Ca2Pd2TeSeO12 [C2]; DFT (PBEsol); E$_{f}$: -1.36 eV atom⁻¹
HgBeP [P6$_{3}$/mmc, #194], lattice fixed to that of NaBeP; revTPSS; DOS near E$_{F}$ (about ±0.2 eV): 0.283 states/eV per atom
CrTi$_{2}$Te$_{4}$ [C2/m, #12], moments aligned ↑↑↓; HSE06 hybrid DFT; max. atomic spin moment m$_{s}$: 3.453 Bohr magnetons
In$_{5}$AsSb$_{4}$ [R3m, #160]; PET-MAD-S 1.6 (machine-learned potential); lowest ω$_{opt}$(Γ) (< 0 if imaginary): 27.15 cm-1
Ba3CaPb2O9 [P-3m1]; DFT (PBEsol); E$_{f}$: -1.88 eV atom⁻¹
LiMoPO [Pmma, #51]; DFT (PBEsol); DOS near E$_{F}$ (about ±0.2 eV): 0.627 states/eV per atom
In$_{3}$Al$_{4}$AsBi$_{6}$ [R3m, #160], ε_[0001] = +0.8%, uniaxial; DFT (PBEsol); atomic volume: 33.2 Å³ per atom
Mg$_{2}$HgCdSe$_{4}$ [P3, #143]; HSE06 hybrid DFT; total-energy difference E − E(ordered P3m1): 0.410 meV per atom
Ti$_{6}$C [P$\bar{3}$1m, #162], lattice fixed to that of Hf$_{6}$C; PBEsol+DMFT; theoretical electronic band gap: 0.00 eV
C$_{6}$H$_{12}$N$_{4}$O$_{8}$Sn [P$\bar{1}$, #2]; MS1 (remark: doubtful: it includes the strain energy of another functional's geometry); E$_{f}$: -0.29 eV atom⁻¹
Au6InAl [P4/mmm]; WC; DOS near E$_{F}$ (about ±0.2 eV): 0.323 states/eV per atom
In$_{4}$GaP$_{3}$As$_{2}$ [Imm2, #44]; DFT (PBEsol); E$_{f}$: -0.22 eV atom⁻¹
CsBrF$_{2}$ [R$\bar{3}$m, #166]; r2SCAN meta-GGA; atomic volume: 30.9 Å³ per atom
Ni13CoIr2 [P4/mmm]; MACE-MPA-0 (machine-learned potential); atomic volume: 11.5 Å³ per atom
SrYMg4Co2 [Amm2], on the lattice of SrYMg4Pt2; HSE06 hybrid DFT; net magnetic moment μ: 0.41 Bohr magnetons per atom
Ta$_{3}$V$_{7}$FeAl [P3m1, #156]; SevenNet-0 (machine-learned potential); E$_{f}$: -0.14 eV atom⁻¹
CsKGe$_{2}$As$_{2}$ [P3m1, #156]; DFT (PBEsol); atomic volume: 28.6 Å³ per atom
ZnSc$_{2}$SnO$_{6}$ [R3, #146], lattice fixed to that of ZnIn$_{2}$SnO$_{6}$; HSE06 hybrid DFT; onset energy of strong light absorption (abs. coeff. 10/μm): 5.598 eV; 589 nm reflectivity: 10.25 %; refractive index at a wavelength of 589 nm: 1.942; extinction coefficient κ (λ = 589 nm): 0.000; refractive index at a wavelength of 193 nm: 2.479; extinction coefficient κ (λ = 193 nm): 0.389
Pb$_{3}$Te$_{2}$Br$_{2}$ [C2/m, #12], ε$_{biax}$ = -0.75% in the (001) plane; HSE06 hybrid DFT; theoretical direct gap E$_{g}$,dir: 1.641 eV; median optical excitation energy: 3.543 eV
ZrCuGe [I4/mmm, #139]; PET-OMat-S (machine-learned potential) (remark: without LO-TO splitting); highest optical phonon frequency at Γ: 245 cm-1
C7H8O2Te [P-1], at 2 GPa; HSE06+D3(BJ); theoretical electronic band gap: 2.52 eV
MgCdSn$_{2}$Sb$_{4}$ [I$\bar{4}$, #82]; HSE06 hybrid DFT; E$_{f}$: -0.16 eV atom⁻¹
Cd$_{3}$Ag$_{2}$Zn$_{2}$P$_{4}$ [P$\bar{3}$m1, #164]; HSE06 hybrid DFT; theoretical electronic band gap: 0.00 eV
CrIrZn$_{4}$ [C2/m, #12]; DFT (PBEsol) (remark: not the ground state); mass per unit volume: 10.42 g cm⁻³; avg. NN distance r$_{NN}$: 2.482 Å; unit-cell parameter a: 8.945 Å; cell length b: 4.196 Å; c-axis lattice parameter: 5.335 Å; ∠(a, c) of the conventional cell: 126.4 °